Calculated properties

HSE06 hybrid DFT run on W on Ga's site with added F near the interface of amorphous SiO2 on amorphous InGaZnO4 (model 2), 4.0 Å into the amorphous InGaZnO4 from interface 1 (remark: one site in one model; shallow levels aren't counted; includes a wider rearrangement of the stack) finished: stable charge across the gap of amorphous InGaZnO4 = 2 e
HISS run on near-interfacial V_O defect with one Cl atom added, a-Al2O3 on a-InGaZnO4, 2.0 Å into the amorphous Al2O3 from interface 1 (remark: one site in one model; shallow levels aren't counted) finished: stable charge across the gap of amorphous InGaZnO4 = 1 e